Computed values

CoI3 (R-3, No. 148), at 6 gigapascals | r2SCAN+rVV10 | volume change: -15.68 %
Al2W (Cmcm, No. 63) | r²SCAN | a-axis length: 3.707 Å | cell parameter along the b axis: 13.19 Å | c-axis lattice parameter: 3.680 Å | density: 8.775 g/cc | average nearest-neighbor distance: 2.618 Å | shortest center-to-vertex distance in the W coordination polyhedron: 2.634 Å
LaCa2Ba (P4/mmm, No. 123) | MS1 | volume per atom: 47.3 Å3/atom
TaTi3C (Pm-3m, No. 221) | LDA+U | electronic density of states near the Fermi level (within about 0.2 eV): 0.909 states/eV per atom
PbSi3CGe3 (Amm2, No. 38), +2.25% isotropic strain within the (010) plane | DFT-LDA | electronic density of states near the Fermi level (within about 0.2 eV): 0.285 states/eV per atom | ΔE vs. the undeformed cell: 4.208 meV/atom | mean in-plane stress (negative in compression): 1.679 GPa
GaZnPd4Sc2 (P4/mmm, No. 123) | MACE-MPA-0 (machine-learned potential) | volume per atom: 16.3 Å3/atom
AlHf2TaB8 (P6/mmm, No. 191) | MS2 | electronic density of states near the Fermi level (within about 0.4 eV): 0.179 states/eV per atom
CuAuCa2P2 (P-6m2, No. 187) | SevenNet-0 (machine-learned potential) | elastic tensor component C44: 19.30 GPa | Poisson's ratio from the Hill-averaged bulk and shear moduli: 0.364 | longitudinal sound velocity vl (polycrystalline): 4.372 km/s | aggregate shear-wave velocity VS: 2.019 km/s | elastic Debye temperature θD: 249.7 K
PbIrScMg (F-43m, No. 216) | PET-OMat-S (machine-learned potential) (remark: without LO-TO splitting) | highest Γ-point phonon frequency: 266 cm⁻¹
MgLi2GeSeS3 (P1, No. 1) | r²SCAN (remark: doubtful) | average electron effective mass: 0.80 m_e
ordered AlP0.125As0.375Sb0.5 (R3m, No. 160) | GGA-PBEsol | wavenumber of the lowest-lying optical phonon at the Brillouin zone centre (negative if imaginary): 29.16 cm⁻¹ | lattice thermal conductivity (κxx + κyy + κzz)/3 at 300 K: 18.12 W m⁻¹ K⁻¹ | κL perpendicular to c at 300 K: 21.59 W m⁻¹ K⁻¹ | κL along the c axis at 300 K: 11.18 W m⁻¹ K⁻¹ | Tr(κL)/3 at 300 K with zero isotopic mass variance: 18.27 W m⁻¹ K⁻¹
AlBN2 (Pm, No. 6), -0.75% isotropic strain within the (100) plane | DFT-LDA | ΔE vs. the undeformed cell: 1.138 meV/atom | mean in-plane stress (negative in compression): -2.462 GPa